Within r2SCAN ΔSCF on r2SCAN+rVV10 geometries, a surface Zr atom (bonded to 6 O, and to O of the adsorbate; 0.8 Å below the adsorbate-free surface's top heavy atom) beside adsorbed atomic O on bare, unpassivated (-111) surface of the monoclinic polymorph of ZrO2 (coverage 0.75 per nm²) (remark: its lab check passed, but had no case like this; its calibration, in a metal, may not carry over; less sure for a transition metal in a compound) is found to have a Zr 3d5/2 core ionization energy (relative to the vacuum level of the surface with no adsorbate, calibrated using one experimental peak) of 186.62 eV.